Simulation summary

When the reaction O-H* + Co(iPr-amd)2 → O-Co(iPr-amd)* + HiPr-amd (Co(iPr-amd)2 = bis(N,N'-diisopropylacetamidinato)cobalt) at a full inhibitor layer of (dimethylamino)trimethylsilane (bound by SiMe3(NMe2) + H* → SiC3H9* + C2H7N; 2.8 per nm²) on amorphous SiO2 surface with an OH density of 4.1 nm⁻² (surface cell area 1.45 nm², p = 10 Pa) is calculated with transition-state theory on ωB97M-V//r2SCAN+rVV10 (remark: not checked against measurements; a higher saddle may lie on the way; from a constrained structure, not a true saddle; one patch of a glass that a learned potential made; the slab has a lower form; the true top may be higher; with estimated vibrations), the Arrhenius activation energy at 250 °C, relative to the adsorbed state is 2.22 eV, the log10(k/s⁻¹) from the adsorbed state at 250 °C is -12.1 and the log10 of the reactive uptake coefficient at 250 °C is -23.9.
We ran transition-state theory on optB88-vdW//r2SCAN+rVV10 on the reaction O-H* + Hf(NMe2)4 → O-Hf(NMe2)3* + HNMe2 (Hf(NMe2)4 = tetrakis(dimethylamido)hafnium) at a full inhibitor layer of bis(dimethylamino)dimethylsilane (bound by SiMe2(NMe2)2 + H* → SiC4H12N* + C2H7N; 2.8 per nm²), less one molecule per cell, on wurtzite-structure (B4) CoO(0001) with 5.7 bridging OH per nm², standing in for the native oxide of cobalt (surface cell area 1.40 nm², p = 10 Pa) (remark: not checked against measurements; from a constrained structure, not a true saddle; this method nearly closes the oxide's gap; with estimated vibrations) and found that its Arrhenius activation energy at 250 °C, relative to the adsorbed state is 0.58 eV, its log10(k/s⁻¹) from the adsorbed state at 250 °C is 4.3, its common logarithm of the rate coefficient for the reverse process (per second) at 250 °C is 10.9 and its log10 of the reactive uptake coefficient at 250 °C is -5.6.
When the reaction O-H* + Hf(NO3)4 → O-Hf(NO3)3* + HNO3 at a full inhibitor layer of aniline (bound by aniline + OH* → C6H6N* + H2O; 4.2 per nm²), less one molecule per cell, on amorphous HfO2 with 6.7 OH per nm² (1.19 nm² cell, gas at 10 Pa) is calculated with transition-state theory on r2SCAN+rVV10 (remark: not checked against measurements; from a constrained structure, not a true saddle; one patch of a glass that a learned potential made; with estimated vibrations), the Arrhenius activation energy at 250 °C, relative to the adsorbed state is 0.42 eV, the log10 A (s⁻¹), reaction from the adsorbed state, 250 °C is 10.1, the log10(k/s⁻¹) from the adsorbed state at 250 °C is 6.0 and the log10 of the reactive uptake coefficient at 250 °C is -4.8.
When the reaction C4H7O2* + H2O → nPrCOOH + OH* at a full inhibitor layer of butanoic acid (bound by nPrCOOH → C4H7O2* + ½ H2; 6.1 per nm²) on clean (111) facet of Cu (surface cell area 1.48 nm², p = 10 Pa) is calculated with transition-state theory on optB88-vdW//r2SCAN+rVV10 (remark: r2SCAN+rVV10 missed its lab check on layers' densities and losses; a higher saddle may lie on the way; a lower path may exist; includes a rearrangement of the surface; may be too slow, as its settled product isn't used), the Arrhenius activation energy at 250 °C, relative to the adsorbed state is 1.06 eV and the log10(k/s⁻¹) from the adsorbed state at 250 °C is 3.4.
We ran transition-state theory on r2SCAN+rVV10 on the reaction Hf(NMe2)4 → C8H23HfN4* + H* (by C-H scission, on the surface's metal atoms; Hf(NMe2)4 = tetrakis(dimethylamido)hafnium) on bare β-Mo2N(001) (1.44 nm² cell, gas at 10 Pa) (remark: this method missed its lab check on sticking probabilities; r2SCAN+rVV10's magnetism here may be an artefact; the slab has a lower form) and found that its Arrhenius activation energy at 250 °C, relative to the adsorbed state is 0.48 eV, its log10 A (s⁻¹), reaction from the adsorbed state, 250 °C is 12.8, its log10(k/s⁻¹) from the adsorbed state at 250 °C is 8.1 and its log10 of the reactive uptake coefficient at 250 °C is 0.0.
When the reaction O-H* + MoO2Cl2 → O-MoO2Cl* + HCl at a full inhibitor layer of pyridine (bound by pyridine → C5H4N* + H*; 2.0 per nm²), less one molecule per cell, on amorphous MoO3 with 4.1 × 10¹⁴ OH/cm² (model of Mo native oxide) (surface cell area 1.46 nm², p = 10 Pa) is calculated with transition-state theory on optB88-vdW//r2SCAN+rVV10 (remark: not checked against measurements; a lower path may exist; from a constrained structure, not a true saddle; its electronic state is in doubt; one patch of a glass that a learned potential made; the constraint may raise the top; with estimated vibrations), the Arrhenius activation energy at 400 °C, relative to the adsorbed state is 1.09 eV and the log10(k/s⁻¹) from the adsorbed state at 400 °C is 5.1.
We ran transition-state theory on rev-vdW-DF2//r2SCAN+rVV10 on the reaction HfCp(NMe2)3 → C11H22HfN3* + H* (by C-H scission; HfCp(NMe2)3 = (cyclopentadienyl)tris(dimethylamido)hafnium) at a full inhibitor layer of benzenethiol (bound by PhSH → C6H5S* + ½ H2; 1.9 per nm²), less one molecule per cell, on bare Ru(0001) (1.57 nm² cell, gas at 10 Pa) (remark: not checked against measurements; an unconfirmed saddle; the inhibitors move aside, over an unknown barrier; with estimated vibrations) and found that its Arrhenius activation energy at 250 °C, relative to the adsorbed state is 0.41 eV, its log10(k/s⁻¹) from the adsorbed state at 250 °C is 9.2, its common logarithm of the rate coefficient for the reverse process (per second) at 250 °C is 6.2 and its log10 of the reactive uptake coefficient at 250 °C is -0.1.
We ran transition-state theory on HSE06-D3(BJ)//r2SCAN+rVV10 on the reaction Ge-H* + MoCl5 → Ge-MoCl4* + HCl on Si0.5Ge0.5(100)(2×1) at 1 ML H coverage (one H on each dimer atom) (surface cell area 1.22 nm², p = 10 Pa) (remark: r2SCAN+rVV10 missed its lab check on sticking probabilities; one random arrangement of the alloy) and found that its Arrhenius activation energy at 250 °C, relative to the adsorbed state is 0.45 eV, its log10(k/s⁻¹) from the adsorbed state at 250 °C is 8.1, its common logarithm of the rate coefficient for the reverse process (per second) at 250 °C is 7.1 and its log10 of the reactive uptake coefficient at 250 °C is -0.1.
We ran transition-state theory on optB88-vdW//r2SCAN+rVV10 on the reaction O-H* + InMe3 → O-InMe2* + CH4 (InMe3 = trimethylindium) at a full inhibitor layer of aniline (bound by aniline + OH* → C6H6N* + H2O; 4.5 per nm²), less one molecule per cell, on amorphous Al2O3 surface with an OH density of 7.2 nm⁻² (surface cell area 1.11 nm², p = 10 Pa) (remark: not checked against measurements; one patch of a glass that a learned potential made; the slab has a lower form; with estimated vibrations) and found that its Arrhenius activation energy at 250 °C, relative to the adsorbed state is 1.39 eV, its log10(k/s⁻¹) from the adsorbed state at 250 °C is -0.2, its common logarithm of the rate coefficient for the reverse process (per second) at 250 °C is -4.0 and its log10 of the reactive uptake coefficient at 250 °C is -9.3.
When the reaction Si-H* + MoOCl4 → Si-Cl* + MoHOCl3 on H/Si(100)-(2×1) at one H per dimer atom (surface cell area 1.18 nm², p = 10 Pa) is calculated with transition-state theory on rev-vdW-DF2//r2SCAN+rVV10 (remark: this method missed its lab check on sticking probabilities; an electron probably moves on adsorption), the Arrhenius activation energy at 250 °C, relative to the adsorbed state is 0.79 eV and the log10(k/s⁻¹) from the adsorbed state at 250 °C is 4.6.
We ran transition-state theory on optB88-vdW//r2SCAN+rVV10 on the reaction Hf(NMe2)4 → C8H23HfN4* + H* (by C-H scission; Hf(NMe2)4 = tetrakis(dimethylamido)hafnium) at a full inhibitor layer of FC6H4NH2 (bound by FC6H4NH2 → C6H5NF* + ½ H2; 2.7 per nm²), less one molecule per cell, on bare W(110) (1.48 nm² cell, gas at 10 Pa) (remark: not checked against measurements; with estimated vibrations) and found that its Arrhenius activation energy at 250 °C, relative to the adsorbed state is 0.41 eV, its log10(k/s⁻¹) from the adsorbed state at 250 °C is 9.1, its common logarithm of the rate coefficient for the reverse process (per second) at 250 °C is 4.3 and its log10 of the reactive uptake coefficient at 250 °C is -2.3.
We ran transition-state theory on r2SCAN+rVV10 on the reaction O-H* + HfCl4 → O-HfCl3* + HCl at a full inhibitor layer of bis(dimethylamino)dimethylsilane (bound by SiMe2(NMe2)2 + H* → SiC4H12N* + C2H7N; 1.4 per nm²), less one molecule per cell, on Cu native-oxide surrogate, Cu2O(100) with 5.6 bridging OH per square nanometer (surface cell area 1.43 nm², p = 10 Pa) (remark: not checked against measurements; from a constrained structure, not a true saddle; the true top may be higher; with estimated vibrations) and found that its Arrhenius activation energy at 250 °C, relative to the adsorbed state is 0.65 eV and its log10(k/s⁻¹) from the adsorbed state at 250 °C is 6.8.
When the reaction MoOCl4 → MoOCl3* + Cl* on distorted cubic TaN(100), bare (surface cell area 1.54 nm², p = 10 Pa) is calculated with transition-state theory on optB88-vdW//r2SCAN+rVV10 (remark: r2SCAN+rVV10 missed its lab check on sticking probabilities; a bond of the adsorbed molecule is much longer than in the gas; a structure isn't fully relaxed; its electronic state is in doubt; other bonds change too; the ideal slab's distortion is peculiar to this cell), the Arrhenius activation energy at 250 °C, relative to the adsorbed state is 0.37 eV and the log10(k/s⁻¹) from the adsorbed state at 250 °C is 9.2.
We ran transition-state theory on optB88-vdW//r2SCAN+rVV10 on the reaction HfCl4 → HfCl3* + Cl* at a full inhibitor layer of (dimethylamino)trimethylsilane (bound by SiMe3(NMe2) + H* → SiC3H9* + C2H7N; 3.4 per nm²), less one molecule per cell, on amorphous InGaZnO4 surface with an OH density of 6.9 nm⁻² (surface cell area 1.16 nm², p = 10 Pa) (remark: not checked against measurements; from a constrained structure, not a true saddle; one patch of a glass that a learned potential made; the slab has a lower form; the top may be a constrained point on the way into the layer; with estimated vibrations) and found that its Arrhenius activation energy at 250 °C, relative to the adsorbed state is 0.12 eV and its common logarithm of the rate coefficient for the reverse process (per second) at 250 °C is -0.1.
We ran transition-state theory on r2SCAN+rVV10 on the reaction [C6H5N]H* + Mn(iPr-amd)2 → [C6H5N]Mn(iPr-amd)* + HiPr-amd (Mn(iPr-amd)2 = bis(N,N'-diisopropylacetamidinato)manganese) at a full inhibitor layer of aniline (bound by aniline → C6H6N* + ½ H2; 4.5 per nm²), less one molecule per cell, on clean TiN(100) surface (surface cell area 1.78 nm², p = 10 Pa) (remark: not checked against measurements; a higher saddle may lie on the way; an unconfirmed saddle; with estimated vibrations) and found that its Arrhenius activation energy at 250 °C, relative to the adsorbed state is 2.75 eV, its log10 A (s⁻¹), reaction from the adsorbed state, 250 °C is 12.1, its log10(k/s⁻¹) from the adsorbed state at 250 °C is -14.4, its common logarithm of the rate coefficient for the reverse process (per second) at 250 °C is 11.4 and its log10 of the reactive uptake coefficient at 250 °C is -27.4.
We ran transition-state theory on optB88-vdW//r2SCAN+rVV10 on the reaction C5H7O2* + H2 → Hacac + H* at a full inhibitor layer of acetylacetone (enol) (bound by Hacac → C5H7O2* + ½ H2; 2.4 per nm²) on clean (111) facet of Pt (surface cell area 1.67 nm², p = 10 Pa) (remark: r2SCAN+rVV10 missed its lab check on layers' densities and losses; the saddle may be that of another motion) and found that its Arrhenius activation energy at 250 °C, relative to the adsorbed state is 0.53 eV, its log10(k/s⁻¹) from the adsorbed state at 250 °C is 5.4, its common logarithm of the rate coefficient for the reverse process (per second) at 250 °C is 4.9 and its log10 of the reactive uptake coefficient at 250 °C is -6.6.